DFT results

When Ir on Ga's site in wurtzite GaN in P63mc (charge +1, spin 1/2, about Cs symmetry, nucleus: N with 1 Ir at 1.97 Å and 3 Ga at 1.98 to 1.99 Å, 1.97 Å from the atom with the most spin) is calculated with r2SCAN on HSE06 geometries, the e²Qq/h (¹⁴N) is 2.56 MHz and the site spin magnetisation (Voronoi-cell integration) is 0.061 electrons.